{"compound": "zinc-blende CdS", "space_group": "F-43m", "system": "P on S's site", "method": "HSE", "remark": "a charge may not be stable; not checked against measurements", "full width at half maximum of the emission band at 300 K for electron capture at charge 0 [eV]": 0.37}
{"compound": "ordered Ge₀.₂₅Si₀.₇₅", "space_group": "P-4m2", "system": "Sc substituting for Ge, an ordered alloy", "method": "DD-RSH-CAM", "remark": "a charge may not be stable; this method missed its lab check on levels", "full width at half maximum of the emission band at 300 K for electron capture at charge 0 [eV]": 0.23}
{"compound": "c-boron monoarsenide", "system": "Cl interstitial", "method": "HSE", "remark": "a lower state may be missing; not converged with the cell's size; this method missed its lab check on levels", "PL FWHM (300 K, hole capture, initial charge -1) [eV]": 0.26}
{"compound": "β-trisilicon tetranitride", "space_group": "P6₃/m", "system": "Ag substituting for Si", "method": "DD-RSH-CAM", "PL FWHM (300 K, hole capture, initial charge -3) [eV]": 0.64}
{"compound": "hexagonal boron nitride", "system": "Co interstitial", "method": "DD-RSH-CAM", "remark": "a lower state may be missing; this method missed its lab check on levels", "full width at half maximum of the emission band at 300 K for electron capture at charge +2 [eV]": 0.56}
{"compound": "ZrO₂ (zirconium(IV) oxide)", "space_group": "Pca2₁", "system": "Mo substituting for Zr", "method": "DD-RSH-CAM", "remark": "a charge may not be stable", "full width at half maximum of the emission band at 300 K for electron capture at charge +1 [eV]": 0.71}
{"compound": "bromellite (beryllium monoxide)", "system": "Mo substituting for Be", "method": "HSE", "PL FWHM (300 K, hole capture, initial charge 0) [eV]": 0.82}
{"compound": "ZnTe (zinc telluride)", "space_group": "F-43m", "system": "B substituting for Te", "method": "DD-RSH-CAM", "full width at half maximum of the emission band at 300 K for electron capture at charge -1 [eV]": 0.34}
{"compound": "4H-SiC", "space_group": "P63mc", "system": "interstitial Cr", "method": "DD-RSH-CAM", "remark": "a lower state may be missing; this method missed its lab check on levels", "full width at half maximum of the emission band at 300 K for electron capture at charge +2 [eV]": 0.46}
{"compound": "β-gallium sesquioxide", "system": "Nb substituting for Ga, on the 4i site with 6 O neighbours at a mean 2.00 Å", "method": "HSE", "remark": "a lower state may be missing", "PL FWHM (300 K, hole capture, initial charge +1) [eV]": 0.70}
{"compound": "tetragonal PbTiO3", "space_group": "P4mm", "system": "H on O's site, on the 1b site with 1 Ti neighbours at a mean 1.76 Å", "method": "HSE", "remark": "this method missed its lab check on levels", "PL FWHM (300 K, hole capture, initial charge 0) [eV]": 0.72}
{"compound": "B-Ta2O5", "space_group": "C2/c", "system": "Re on Ta's site", "method": "DD-RSH-CAM", "PL FWHM (300 K, hole capture, initial charge +1) [eV]": 0.78}